Simulation summary

Zr3TiPt4Pd8 (space group I4/mmm, #139) | r2SCAN+SOC | calculated band gap: 0.00 eV
C5H4F2OS2 (space group C2/c), +1.5% biaxial strain in the (100) plane, other dimensions held | r2SCAN+rVV10 | calculated band gap: 3.53 eV